Calculated properties

Q: What does DFT (r2SCAN) give for the (001) face of Ag3Te2 in No. 129?
A: The surface energy is 0.07 J/m2.